Calculated properties

1. hexagonal antiperovskite Ba3BiN: HSE06 hybrid DFT theoretical minimum direct band gap 1.40 eV
2. Mg2Ni2Sn (space group P-3m1, #164), (11-20) surface plane, no spin: r2SCAN+rVV10 surface energy γ 1.35 J/m²
3. ScRe2 (space group Fd-3m, #227): r2SCAN meta-GGA theoretical band-gap energy 0.00 eV [experiment: ScRe2 (MgZn2 type, P63/mmc): band gap = 0 eV (a metal, no gap)]
4. Zr2(PO4)2(SeO4) (space group Pc, #7): the Bethe-Salpeter equation (on r2SCAN's bands) BSE binding energy of the lowest singlet exciton 1.215 eV, splitting between the lowest singlet and the first non-dark singlet 62 meV